DFT results

Compound, Space group, System, Functional, Computed Eg [eV]
YMnFeSi2, I-4m2, "(100) surface, 3.8 Å film", HSE06, 0.0
Zr3N2, R-3c, -, r²SCAN+rVV10, 0.0
MnP-type VS, -, "(010)-oriented surface, 7.9 Å film", HSE06, 0.0
orthorhombic ordered Ga0.2Al0.8As0.2Sb0.8, "Imm2, #44", "(010)-oriented surface, 10.7 Å film", PBEsol, 0.6